Compound  System  Theory  Remark  Energy change on segregation from the lowest-energy site in bulk Ir (negative if energetically favourable) [eV]
in-plane W diffusion along the coincidence interface between Ir(111) and Si-terminated 3C-SiC(111)  4:3 surface unit cells, twist angle 30°, in-plane strain in SiC of 1.9% and 1.9%  RPBE  the same calculation in r2SCAN missed its lab check; an idealized interface  -0.06
diffusion of Zr along the coincidence interface between Ir(111) and Ti-terminated TiN(111)  16:13 surface unit cells, twist angle 13.9°, in-plane strain in TiN of 0.8% and 0.8%  GGA-PBEsol  the same calculation in r2SCAN missed its lab check; an idealized interface; metastable, as the host can rebuild around the defect  -0.03
Mo diffusion along the Σ3 (111)[1-10] symmetric tilt grain boundary in fcc Ir  -  RPBE  the same calculation in r2SCAN missed its lab check  -0.07
Cl diffusion along the coincidence interface of Ir(111) with bcc Ta(110)  6:5 interface supercell, azimuthal rotation 19.5°, misfit strain of 0.8% and -1.3% taken up by Ta  r²SCAN  this method missed its lab check; an idealized interface; metastable, as the host can rebuild around the defect  -1.74
S diffusion along the coincidence interface of Ir(111) with N-terminated WC-type TaN(0001)  matched at 16:13 surface cells, rotated by 13.9°, TaN strained by 2.7% and 2.7%  RPBE  the same calculation in r2SCAN missed its lab check; an idealized interface  -2.28